- diffusion of the interstitial B along the (103)[010] symmetric tilt grain boundary in C11b WSi2: PBEsol (remark: not checked against measurements) segregation energy from the same defect in bulk WSi2 (negative if bound) -1.51 eV